{"compound": "a-Ta2O5 (4.7 OH/nm²)", "system": "Si atom (in Cl3Si; bonded to 3 Cl, and to O of the surface) of reacted SiCl4 (split into Cl3Si (on O) and Cl (with no bond to the surface)), coverage 0.79 × 10¹⁴ cm⁻²", "method": "r²SCAN+rVV10", "remark": "one small patch, and a learned potential made the glass; the surface is metastable, as it has a lower form; other products may be lower", "shortest Si-Cl bond distance [angstrom]": 2.02, "largest bonded Si–Cl distance [angstrom]": 2.05, "d(Si–O_surf) [angstrom]": 1.60, "vertical position with respect to the top non-H surface atom prior to adsorption [angstrom]": 0.0}